{"formula": "GeS2", "sg": "Fdd2", "xc": "PET-OMAD-S (machine-learned potential)", "remark": "without LO-TO splitting", "highest Γ-point phonon frequency [cm⁻¹]": 423}
{"formula": "Al2Te3", "sg": "Cc", "case": "at 0.5 GPa", "xc": "r2SCAN", "remark": "without LO-TO splitting", "highest Γ-point phonon frequency [cm⁻¹]": 361}
{"formula": "Pb₇ZnTe₈", "sg": "Pmmm", "xc": "PBEsol", "remark": "without LO-TO splitting", "highest Γ-point phonon frequency [cm⁻¹]": 128}
{"formula": "Y₄ZrScZn₆", "sg": "C2/m", "xc": "SevenNet-l3i5 (machine-learned potential)", "remark": "without LO-TO splitting", "highest Γ-point phonon frequency [cm⁻¹]": 164}
{"formula": "TaNiSi", "sg": "F4̄3m", "case": "(001) plane strained biaxially by +2%, remaining dimensions unchanged", "xc": "PBEsol", "remark": "without LO-TO splitting", "highest Γ-point phonon frequency [cm⁻¹]": 297}
{"formula": "K₂NaBi", "sg": "P6₃/mmc", "case": "-1% equibiaxial strain in (0001)", "xc": "r2SCAN", "remark": "without LO-TO splitting", "highest Γ-point phonon frequency [cm⁻¹]": 154}
{"formula": "Cu₃AsSe₄", "sg": "P4̄3m", "case": "at a pressure of 0.5 GPa", "xc": "HSE06", "remark": "without LO-TO splitting", "highest Γ-point phonon frequency [cm⁻¹]": 251}
{"formula": "BaAg₂SiS₃Se", "sg": "P1", "xc": "PBEsol", "remark": "without LO-TO splitting", "highest Γ-point phonon frequency [cm⁻¹]": 504}
{"formula": "TiCoAuGa", "sg": "I-4m2", "case": "at 4 GPa", "xc": "PET-OMat-S (machine-learned potential)", "remark": "doubtful: it relaxed to a cell whose proportions differ from the given one's by over 8%; without LO-TO splitting", "highest Γ-point phonon frequency [cm⁻¹]": 258}
{"formula": "ScAl₄As₅", "sg": "I4̄", "xc": "PBEsol", "remark": "without LO-TO splitting", "highest Γ-point phonon frequency [cm⁻¹]": 337}
{"formula": "MgSnTe₂", "sg": "R3̄m", "case": "at a pressure of 1.5 GPa", "xc": "PET-OMAD-S (machine-learned potential)", "remark": "without LO-TO splitting", "highest Γ-point phonon frequency [cm⁻¹]": 251}
{"formula": "Ga2AlB2N5", "sg": "Imm2", "case": "at 4 GPa", "xc": "rVV10", "remark": "without LO-TO splitting", "highest Γ-point phonon frequency [cm⁻¹]": 982}
{"formula": "Hf₃ZrCN₃", "sg": "Pm3̄m", "xc": "PET-OMat-S (machine-learned potential)", "remark": "without LO-TO splitting", "highest Γ-point phonon frequency [cm⁻¹]": 561}
{"formula": "Ni₆InSn", "sg": "P6̄m2", "xc": "MACE-MPA-0 (machine-learned potential)", "remark": "without LO-TO splitting", "highest Γ-point phonon frequency [cm⁻¹]": 239}
{"formula": "Rb2MgC2O6", "sg": "R-3m", "xc": "PET-OMAD-S+D3(BJ) (machine-learned potential)", "remark": "without LO-TO splitting", "highest Γ-point phonon frequency [cm⁻¹]": 1424}
{"formula": "LaRhNiP₂", "sg": "I4̄m2", "xc": "MACE-MPA-0 (machine-learned potential)", "remark": "without LO-TO splitting", "highest Γ-point phonon frequency [cm⁻¹]": 276}
{"formula": "CdZr₂N", "sg": "R3̄m", "xc": "PBEsol", "remark": "without LO-TO splitting", "highest Γ-point phonon frequency [cm⁻¹]": 536}
{"formula": "Ba₂SrCaS₄", "sg": "P2/m", "xc": "r2SCAN", "remark": "without LO-TO splitting", "highest Γ-point phonon frequency [cm⁻¹]": 252}
{"formula": "In₇Pb₂", "sg": "P3̄1m", "xc": "r2SCAN", "remark": "without LO-TO splitting", "highest Γ-point phonon frequency [cm⁻¹]": 105}
{"formula": "Al₃NP₂", "sg": "P4̄m2", "case": "+1.5% strain applied along the [001] axis", "xc": "PBEsol", "remark": "without LO-TO splitting", "highest Γ-point phonon frequency [cm⁻¹]": 576}
{"formula": "AgInTe₂O₈", "sg": "C2/m", "case": "(001) plane strained biaxially by +3%, remaining dimensions unchanged", "xc": "PET-MAD-S 1.6 (machine-learned potential)", "remark": "doubtful: it relaxed to a cell whose proportions differ from the given one's by over 8%; without LO-TO splitting", "highest Γ-point phonon frequency [cm⁻¹]": 813}
{"formula": "Ba₂LiO₂Br", "sg": "R3̄m", "case": "lattice parameters set to Sr₂LiO₂Br values", "xc": "r2SCAN", "remark": "without LO-TO splitting", "highest Γ-point phonon frequency [cm⁻¹]": 993}
{"formula": "Cd₅HgS₄Se₂", "sg": "P3̄m1", "xc": "r2SCAN", "remark": "without LO-TO splitting", "highest Γ-point phonon frequency [cm⁻¹]": 258}
{"formula": "C15 Laves phase TaV₂", "case": "+0.8% equibiaxial strain in (111)", "xc": "r2SCAN", "remark": "without LO-TO splitting", "highest Γ-point phonon frequency [cm⁻¹]": 356}